DFT results

Sr2MnTiO5 in Ima2 | r2SCAN+U and HSE06 | elastic stiffness C44 64.8 GPa | elastic stiffness C55 63.1 GPa | elastic stiffness C66 67.6 GPa
trigonal KLiSO4 | r²SCAN | elastic stiffness C11 50.0 GPa | elastic stiffness C12 38.8 GPa | elastic stiffness C13 24.3 GPa | elastic stiffness C33 84.4 GPa | elastic stiffness C44 23.3 GPa | elastic stiffness C15 6.1 GPa
rhombohedral BiInO3 in R3c | r²SCAN | elastic stiffness C11 171 GPa | elastic stiffness C12 109 GPa | elastic stiffness C13 40.9 GPa | elastic stiffness C33 114 GPa | elastic stiffness C44 32.6 GPa | elastic stiffness C14 17.1 GPa
orthorhombic SrCaZnP2 in Cmc2_1 | r²SCAN | elastic stiffness C11 132 GPa | elastic stiffness C12 39.0 GPa | elastic stiffness C13 29.7 GPa | elastic stiffness C22 101 GPa | elastic stiffness C23 39.6 GPa | elastic stiffness C33 65.9 GPa